Calculated properties

When the Si2H6* + Cl* -> SiH3SiH2* + HCl* step on the Si-terminated Mo3Si(110) slab is calculated with rev-vdW-DF2, the Si-H distance in the transition state (breaking bond) is 2.24 Å, the H-Cl distance in the transition state (forming bond) is 1.47 Å, the magnitude of the transition state's imaginary frequency (rigid slab) is 231 cm-1, the net Bader charge on the adsorbate in the transition state is -0.67 e and the zero-point correction to the forward barrier is -0.10 eV. We ran rev-vdW-DF2 on transfer of one H atom from adsorbed cyclo[C(CH2CH3)(SiH3)CHCHCHCH] to the surface, giving cyclo[C(CH2CH3)(SiH2)CHCHCHCH]*, on the silicon-terminated (111) facet of CoSi2 and found that its Si-H distance in the transition state (breaking bond) is 1.60 Å, its magnitude of the transition state's imaginary frequency (rigid slab) is 264 cm-1, its net Bader charge on the adsorbate in the transition state is -1.31 e and its zero-point correction to the forward barrier is -0.06 eV. We ran rev-vdW-DF2 on the reaction SiH3N(CH3)2* → SiH2N(CH3)2* + H* on Mo(110) (remark: it probably has a faster way to split) and found that its Si-H distance in the transition state (breaking bond) is 1.95 Å, its magnitude of the transition state's imaginary frequency (rigid slab) is 423 cm-1, its net Bader charge on the adsorbate in the transition state is -0.65 e and its zero-point correction to the forward barrier is -0.05 eV. We ran rev-vdW-DF2 on the splitting of surface-bound SiH2Cl2 into surface-bound SiHCl2 and one hydrogen adatom on the silicon/titanium-terminated (131) face of C54 TiSi2 (a-axis shortest, c-axis longest) (remark: it probably has a faster way to split) and found that its Si-H distance in the transition state (breaking bond) is 1.81 Å, its magnitude of the transition state's imaginary frequency (rigid slab) is 15 cm-1, its net Bader charge on the adsorbate in the transition state is -0.89 e and its zero-point correction to the forward barrier is -0.02 eV. We ran rev-vdW-DF2 on the decomposition of SiH4* to SiH3* + H* over silicon-terminated tetragonal MoSi2(112) with preadsorbed oxygen (12.1 atoms/nm²) (supercell area of 1.24 nm²) (remark: the layer has a lower arrangement that the search missed; the barrier may be too high, as the path starts above the reactants' lowest state; the surface itself rearranges; the layer rearranges into a higher form than its reference, and a lower one may exist; may include a further rebuilding of the surface) and found that its Si-H distance in the transition state (breaking bond) is 1.96 Å, its magnitude of the transition state's imaginary frequency (rigid slab) is 913 cm-1, its net Bader charge on the adsorbate in the transition state is -0.31 e and its zero-point correction to the forward barrier is -0.05 eV. We ran rev-vdW-DF2 on the reaction cyclo[CH(SiH2)CHCHCHCH]* → cyclo[CH(SiH)CHCHCHCH]* + H* on Si-terminated TaSi2(10-12) and found that its Si-H distance in the transition state (breaking bond) is 2.09 Å, its magnitude of the transition state's imaginary frequency (rigid slab) is 520 cm-1, its net Bader charge on the adsorbate in the transition state is -1.71 e and its zero-point correction to the forward barrier is -0.09 eV. We ran rev-vdW-DF2 on SiH2Cl2* dissociation to SiHCl2* + H* on Si-terminated RhSi(011), a MnP-type structure indexed with b < a < c and found that its Si-H distance in the transition state (breaking bond) is 1.59 Å, its magnitude of the transition state's imaginary frequency (rigid slab) is 28 cm-1, its net Bader charge on the adsorbate in the transition state is -0.07 e and its zero-point correction to the forward barrier is -0.01 eV. We ran rev-vdW-DF2 on the Si2H6 + Cl → SiH3SiH2 + HCl reaction with all species adsorbed on Ni/Si-terminated NiSi(111) and found that its Si-H distance in the transition state (breaking bond) is 2.02 Å, its H-Cl distance in the transition state (forming bond) is 1.67 Å, its magnitude of the transition state's imaginary frequency (rigid slab) is 845 cm-1, its net Bader charge on the adsorbate in the transition state is -0.31 e and its zero-point correction to the forward barrier is -0.10 eV. We ran rev-vdW-DF2 on SiHCl2(a) → SiCl2(a) + H(a) on the (110) face of CsCl-prototype RuSi terminated by both Ru and Si and found that its Si-H distance in the transition state (breaking bond) is 3.47 Å, its magnitude of the transition state's imaginary frequency (rigid slab) is 465 cm-1, its net Bader charge on the adsorbate in the transition state is -0.03 e and its zero-point correction to the forward barrier is -0.08 eV. When the elementary step Si2H6* + * → SiH3SiH2* + H* on W(110) is calculated with rev-vdW-DF2 (remark: it probably has a faster way to split; further bonds break past the saddle), the Si-H distance in the transition state (breaking bond) is 2.03 Å, the magnitude of the transition state's imaginary frequency (rigid slab) is 492 cm-1, the net Bader charge on the adsorbate in the transition state is -1.05 e and the zero-point correction to the forward barrier is -0.05 eV.